According to RPBE//rev-vdW-DF2, adsorbed Si$_{3}$H$_{8}$ on Me-amd-precovered (3.2 nm⁻²) Co/Si-terminated CoSi(100) (1.56 nm² cell, Me-amd: N,N'-dimethylacetamidinate) (remark: the same calculation in rev-vdW-DF2 missed its lab check on clean surfaces; it may split as it lands; the layer has a lower arrangement that the search missed) has an E$_{ad}$ (negative = bound) of 0.98 eV.